Calculated properties

Calculations on wurtzite AlN with Mg on 8.33% of the cation sites and Ti on 8.33% of the cation sites ((0001) film at +2% biaxial strain, one quasi-random Al40Mg4Ti4N48 cell) with DFT (r2SCAN) (remark: the same calculation in r2SCAN+rVV10 missed its lab check) yield an ε_∞,⊥ of 4.62 and an out-of-plane optical dielectric constant (parallel to c) of 4.93.